MACE-MPA-0 (machine-learned potential) gives LiScAuAl (F-43m, no. 216) a longitudinal speed of sound in a polycrystal of 4.714 km/s, a transverse speed of sound in a polycrystal of 2.657 km/s and an elastic Debye temperature of 343.6 K.
DFT (PBEsol) predicts that PdPt7Si4 (I-42m) has a longitudinal speed of sound in a polycrystal of 4.777 km/s, a transverse speed of sound in a polycrystal of 2.319 km/s and an elastic Debye temperature of 312.8 K.
SevenNet-l3i5 (machine-learned potential) predicts that TiMo3CN3 (Pm-3m) has a longitudinal speed of sound in a polycrystal of 6.260 km/s, a transverse speed of sound in a polycrystal of 2.253 km/s and an elastic Debye temperature of 350.0 K.
PET-OMAD-S (machine-learned potential) predicts that PdIn (Pm-3m, no. 221) has a longitudinal speed of sound in a polycrystal of 4.029 km/s, a transverse speed of sound in a polycrystal of 1.825 km/s and an elastic Debye temperature of 237.6 K.
DFT (PBEsol) gives GaAlB2N4 (Pm, no. 6) a longitudinal speed of sound in a polycrystal of 10.60 km/s, a transverse speed of sound in a polycrystal of 6.275 km/s and an elastic Debye temperature of 1026 K.
SevenNet-0 (machine-learned potential) gives V3PtN (Pm-3m, no. 221) a longitudinal speed of sound in a polycrystal of 5.869 km/s, a transverse speed of sound in a polycrystal of 2.665 km/s and an elastic Debye temperature of 385.1 K.
DFT (PBEsol) predicts that MoNi2 (Cmcm, no. 63) has a longitudinal speed of sound in a polycrystal of 6.279 km/s, a transverse speed of sound in a polycrystal of 3.125 km/s and an elastic Debye temperature of 457.5 K.
DFT (PBEsol) predicts that Al2AsP (C222, no. 21) has a longitudinal speed of sound in a polycrystal of 6.655 km/s, a transverse speed of sound in a polycrystal of 3.721 km/s and an elastic Debye temperature of 442.8 K.
DFT (PBEsol) gives Hf3MoZr2C2N4 (Amm2, no. 38) a longitudinal speed of sound in a polycrystal of 6.806 km/s, a transverse speed of sound in a polycrystal of 3.958 km/s and an elastic Debye temperature of 577.8 K.
PET-OMAD-S (machine-learned potential) predicts that ZrIrP (F-43m, no. 216) has a longitudinal speed of sound in a polycrystal of 5.401 km/s, a transverse speed of sound in a polycrystal of 2.292 km/s and an elastic Debye temperature of 295.4 K.
optB88-vdW predicts that NaAuTe (F-43m, no. 216) has a longitudinal speed of sound in a polycrystal of 3.252 km/s, a transverse speed of sound in a polycrystal of 1.652 km/s and an elastic Debye temperature of 185.4 K.
DFT (PBEsol) gives Y2ScIn2 (Immm, no. 71) a longitudinal speed of sound in a polycrystal of 4.299 km/s, a transverse speed of sound in a polycrystal of 2.368 km/s and an elastic Debye temperature of 263.3 K.
DFT (PBEsol) gives Ag2Ga2TeS3 (C2, no. 5) a longitudinal speed of sound in a polycrystal of 4.117 km/s, a transverse speed of sound in a polycrystal of 1.913 km/s and an elastic Debye temperature of 225.8 K.
PET-OMAD-S (machine-learned potential) predicts that PdNiIn2 (Fm-3m) has a longitudinal speed of sound in a polycrystal of 4.106 km/s, a transverse speed of sound in a polycrystal of 1.797 km/s and an elastic Debye temperature of 239.0 K.
DFT (PBEsol) predicts that Ga5PAs4 (Imm2, no. 44) has a longitudinal speed of sound in a polycrystal of 5.093 km/s, a transverse speed of sound in a polycrystal of 2.973 km/s and an elastic Debye temperature of 349.8 K.
PET-OMat-S (machine-learned potential) predicts that BeO2 (Pa-3, no. 205) has a longitudinal speed of sound in a polycrystal of 10.37 km/s, a transverse speed of sound in a polycrystal of 5.824 km/s and an elastic Debye temperature of 1022 K.